Simulation summary

| Compound | Symmetry | Case | Functional | Remark | Result |
|---|---|---|---|---|---|
| SrGa2H2 | P-3m1 | r2SCAN structure | PBEsol + Boltzmann transport with a constant relaxation time | the same calculation in r2SCAN missed its lab check on Hall coefficients for a constant mean free path; the mean Hall coefficient's sign depends on the scattering that is assumed | low-field ordinary Hall constant at 295 K for a field applied along the a direction (positive if hole-like) -41.9 ×10⁻¹⁰ m³/C; weak-field ordinary Hall constant at 295 K for a c-axis field (positive if hole-like) 167 ×10⁻¹⁰ m³/C; low-field ordinary Hall constant at 295 K, averaged over field directions (positive if hole-like) 27.8 ×10⁻¹⁰ m³/C |
| gas-phase reaction CH2CCHC(CH2)OH → CH2CCHCCH + H2O | - | - | ωB97M(2)//PBE0-D3(BJ) | the same calculation in ωB97M-V missed its lab check on main-group barriers | Eyring activation enthalpy at 298 K (single step) 294.6 kJ/mol |
| an isolated pair of neutral Al and Y atoms | - | lowest electronic state found, relative to the separate atoms | scalar-relativistic LDA | not checked against measurements | E_int at R = 0.2 Å 9512.3 eV; E_int at R = 0.25 Å 5880.4 eV; E_int at R = 0.3 Å 3826.6 eV; E_int at R = 0.35 Å 2619.8 eV; E_int at R = 0.4 Å 1876.6 eV; E_int at R = 0.45 Å 1387.9 eV |
| gaseous Zr(NMe2)(OH)3 | - | name: (dimethylamido)trihydroxozirconium | binary-encounter-Bethe (BEB) theory on Hartree-Fock orbitals with an ωB97M-V threshold | not checked against measurements; Hartree-Fock's electronic state may differ from DFT's | maximum total electron-impact ionization cross section 17.1 Å²; peak position of the electron-impact ionization cross section 84 eV |
| c-BN | - | arsenic-on-boron substitution (As_B) | DD-RSH-CAM | - | emission linewidth at 300 K for hole capture by the +1 charge state 0.91 eV |
| SiH* → H* + Si* on SiCl-precovered Rh(111) (7.0 SiCl/nm²) | - | A = 1.01 nm² | RPBE//rev-vdW-DF2 | the barrier may be too high, as the path starts above the reactants' lowest state; the layer rearranges into a higher form than its reference, and a lower one may exist | transition-state energy relative to the adsorbed reactant 1.05 eV; E_a,rev (from separately adsorbed products) 0.84 eV |
| the gas-phase dissociative electron attachment e⁻ + BCl2(SMe) → BCl2 + SMe⁻ | - | - | B2GP-PLYP-D3(BJ)//ωB97X-D3(BJ) | not checked against measurements | minimum energy thermochemically required for the reaction at 0 K 2.66 eV |
| TaSn2 | Fddd | r2SCAN structure, axes a < b < c | LAK | - | ρ₀λ product along a (constant mean free path approximation) 19.2 ×10⁻¹⁶ Ω m²; product of bulk resistivity and electron mean free path for current along b, with constant mean free path 15.3 ×10⁻¹⁶ Ω m²; ρλ along the c axis at constant λ 23.8 ×10⁻¹⁶ Ω m²; ρλ product (constant mean free path, from the direction-averaged conductivity) 18.8 ×10⁻¹⁶ Ω m² |